[r²SCAN] trigonal TaSn3S7Se (P3m1), Nb at the Ta position, on 1 of 4 sublattice sites (remark: doubtful: it includes the strain energy of another functional's geometry): substitution energy = -0.09 eV
[SevenNet-0 (machine-learned potential)] rhombohedral Y8Sb3PTe4 (R-3m), Bi at the Sb position, on 1 of 6 sublattice sites: substitution energy = 0.61 eV
[PBEsol] cubic silver tetracyanoborate (AgBC4N4) (P-43m), As at the N position, on 1 of 16 sublattice sites: substitution energy = 2.39 eV
[PBEsol] La2RhIn8 (Cmmm), Hg substituting for In (site 1 of 3), 1 in 24: substitution energy = 0.05 eV
[HSE06] Ag3PSe4 (Pmn21), Al substituting for Ag (site 2 of 2), 1 in 12 (remark: doubtful: it includes the strain energy of another functional's geometry): substitution energy = -0.41 eV
[BLYP+D3(BJ)-ATM] Ge3P4 (P-43m), Si substituting for Ge, 1 in 24: substitution energy = -0.36 eV
[SCAN] tetragonal B3As2Sb (I-4m2), P at the As position, on 1 of 10 sublattice sites (remark: doubtful: it includes the strain energy of another functional's geometry): substitution energy = -0.56 eV
[PET-MAD-S 1.6 (machine-learned potential)] hexagonal LaRu2Ga3 (P6/mmm), Zn at the Ga position, on 1 of 18 sublattice sites: substitution energy = 0.56 eV